When tetragonal ZrTiCu4 (P4/mmm, tetragonal) is calculated with r2SCAN, the reflectance at a wavelength of 450 nm is 47 %, the reflectance at a wavelength of 550 nm is 51 %, the reflectance at a wavelength of 633 nm is 53 % and the reflectance at a wavelength of 650 nm is 54 %.
When SrAg4Sn2 (P42/mnm) is calculated with r2SCAN, the reflectance at a wavelength of 450 nm is 56 %, the reflectance at a wavelength of 550 nm is 61 %, the reflectance at a wavelength of 633 nm is 58 % and the reflectance at a wavelength of 650 nm is 57 %.